First-principles data

Compound  Space group  Case  Theory  Remark  rms displacement u_rms of atoms from their lattice sites [angstrom]  Largest principal strain against the perfect crystal at equal volume (in any cell, uncertain by up to 2 points) [%]
Pd2Si  P-62m  randomly placed Si vacancies, 5.8 per 100 lattice sites, or 17% of the Si sites  DFT-PBEsol  part may come from the host's own distortion; many defects may have changed form on relaxing; a cell changed shape, which a film might not allow  0.25  3.3